Calculated properties

AM05+SOC run on Nb₃Co (P4/mmm, no. 123), at the lattice parameters of Nb₃Ru finished: N(E) within ~0.2 eV of EF = 0.892 states/eV per atom, maximum local spin moment = 1.062 Bohr magnetons, magnitude of the largest atomic orbital magnetic moment = 0.064 Bohr magnetons
SOGGA run on RhPdO2 (R-3m), -1.6% uniaxial strain along [0001] finished: N(E) within ~0.2 eV of EF = 0.159 states/eV per atom, average electron speed at the Fermi level = 5.531 10⁵ m/s, energy relative to the unstrained structure = 2.700 meV atom⁻¹, σ (uniaxial, tension positive) = -4.584 GPa
LAK run on Sr2FeCrSe6 (Fm-3m), at 8 GPa finished: N(E) within ~0.2 eV of EF = 0.527 states/eV per atom, DOS spin polarization near EF = 27.42 %, maximum local spin moment = 3.220 Bohr magnetons
r2SCAN meta-GGA run on Ba₂IrO₄ (I4/mmm, no. 139), -1% isotropic strain within the (001) plane finished: N(E) within ~0.2 eV of EF = 0.497 states/eV per atom, energy relative to the unstrained structure = 3.417 meV atom⁻¹, direction-averaged in-plane stress σip (positive for tension) = -3.351 GPa
SOGGA run on Zr₃FeCu (Fmmm, no. 69) finished: N(E) within ~0.2 eV of EF = 1.023 states/eV per atom
rMS-RPBEl run on WAu₈ (I4/mmm, no. 139) finished: N(E) within ~0.2 eV of EF = 0.536 states/eV per atom
MVS run on C40 VSi2 (P6222), -1% uniaxial strain along [0001] finished: N(E) within ~0.2 eV of EF = 0.480 states/eV per atom
OFR2 run on CrCo₂Ge (P4/mmm, no. 123), -0.8% isotropic strain within the (110) plane finished: N(E) within ~0.2 eV of EF = 0.437 states/eV per atom, average electron speed at the Fermi level = 2.743 10⁵ m/s, DOS spin polarization near EF = 96.83 %, maximum local spin moment = 2.196 Bohr magnetons
r²SCAN+rVV10 run on SnZr2Se3Te3 (P3m1) finished: N(E) within ~0.2 eV of EF = 0.144 states/eV per atom
r2SCAN meta-GGA run on SrMg₂Pt (Cmcm, no. 63) (remark: doubtful: the k-mesh, or the interpolation on it, may be too coarse) finished: N(E) within ~0.2 eV of EF = 0.556 states/eV per atom
HISS run on Rh₄AgCu (Amm2, no. 38), at the lattice parameters of Co₄AgCu finished: N(E) within ~0.2 eV of EF = 0.683 states/eV per atom
DFT (PBEsol) run on Sn₃Si₂ (R3̄m, no. 166), -2% isotropic strain within the (0001) plane finished: N(E) within ~0.2 eV of EF = 0.113 states/eV per atom, energy relative to the unstrained structure = 8.938 meV atom⁻¹, direction-averaged in-plane stress σip (positive for tension) = -2.476 GPa
r2SCAN meta-GGA run on NiLi6 (R-3m) finished: N(E) within ~0.2 eV of EF = 0.412 states/eV per atom
HSE06 hybrid DFT run on Sr₄CoAg₃ (R3̄m, no. 166) (remark: not the ground state) finished: N(E) within ~0.2 eV of EF = 0.763 states/eV per atom, DOS spin polarization near EF = -4.54 %, maximum local spin moment = 2.058 Bohr magnetons
DFT (PBEsol) run on CaPdSnGe (R3m, no. 160) finished: N(E) within ~0.2 eV of EF = 0.420 states/eV per atom, average electron speed at the Fermi level = 5.336 10⁵ m/s
revTPSS run on Sc₂Ti₆N (Fm3̄m, no. 225), +1.5% axial strain in the [001] direction finished: N(E) within ~0.2 eV of EF = 1.290 states/eV per atom
PBEsol+SOC run on Ti₂WCr₃ (P4/mmm, no. 123) finished: N(E) within ~0.2 eV of EF = 1.207 states/eV per atom, maximum local spin moment = 1.409 Bohr magnetons, magnitude of the largest atomic orbital magnetic moment = 0.013 Bohr magnetons
TM run on NiPtSi₂ (Pmc2₁, no. 26) finished: N(E) within ~0.2 eV of EF = 0.229 states/eV per atom
DFT (PBEsol) run on TaNb2Cr2N5 (Imm2), at 15 GPa finished: N(E) within ~0.2 eV of EF = 0.483 states/eV per atom, DOS spin polarization near EF = 15.31 %, maximum local spin moment = 2.036 Bohr magnetons
r2SCAN meta-GGA run on CrCo₃S₄ (P4̄3m, no. 215), +1% isotropic strain within the (001) plane (remark: doubtful: the average over energy may be far from the value at the Fermi level itself, and can even change the other way) finished: N(E) within ~0.2 eV of EF = 0.826 states/eV per atom
HSE06 hybrid DFT run on Li₄Pd₂GaAl (P6̄m2, no. 187) finished: N(E) within ~0.2 eV of EF = 0.303 states/eV per atom
DFT (PBEsol) run on Co₂ZrSi₂ (I4/mmm, no. 139) finished: N(E) within ~0.2 eV of EF = 0.506 states/eV per atom, arithmetic mean of the Voigt and Reuss shear moduli = 119.0 GPa, Hill-averaged Young's modulus = 298.0 GPa, second-order elastic constant C11 = 332.1 GPa, second-order elastic constant C12 = 131.8 GPa, second-order elastic constant C13 = 131.9 GPa
HSEsol run on Ag₅Pt₄Ni (Pmmm, no. 47), at the lattice parameters of Co₅Pt₄Ni finished: N(E) within ~0.2 eV of EF = 0.368 states/eV per atom
r2SCAN meta-GGA run on Cr₃NiSi₄ (R3, no. 146) finished: N(E) within ~0.2 eV of EF = 0.673 states/eV per atom
DFT (PBEsol) run on ZnSnGePAs (P1), +2% biaxial strain in the (001) plane, other dimensions held finished: N(E) within ~0.2 eV of EF = 0.035 states/eV per atom, energy relative to the unstrained structure = 7.722 meV atom⁻¹, direction-averaged in-plane stress σip (positive for tension) = 2.742 GPa
r2SCAN meta-GGA run on Rh₇Al (Fm3̄m, no. 225) finished: N(E) within ~0.2 eV of EF = 0.944 states/eV per atom
DFT (PBEsol) run on HfZrTaSe6 (R3) finished: N(E) within ~0.2 eV of EF = 0.409 states/eV per atom
HSE06 hybrid DFT run on Fe₃GaN (Cmcm, no. 63) finished: N(E) within ~0.2 eV of EF = 0.228 states/eV per atom, DOS spin polarization near EF = -16.90 %, maximum local spin moment = 3.233 Bohr magnetons
rMS-RPBEl run on L10 VRh, at 3 GPa finished: N(E) within ~0.2 eV of EF = 1.043 states/eV per atom, average electron speed at the Fermi level = 4.491 10⁵ m/s
optB88-vdW run on Ta₂Ru (C2/m, no. 12), +2.4% axial strain in the [100] direction finished: N(E) within ~0.2 eV of EF = 0.705 states/eV per atom
DFT (PBEsol) run on Ag₄In₃ (I4/mmm, no. 139), at 10 GPa (remark: doubtful) finished: N(E) within ~0.2 eV of EF = 0.260 states/eV per atom
v2-sregTM run on AlGaTe₂ (P4/nmm, no. 129), (001)-plane biaxial strain: -1.5%, cell clamped out of plane (remark: doubtful: the k-mesh, or the interpolation on it, may be too coarse) finished: N(E) within ~0.2 eV of EF = 0.438 states/eV per atom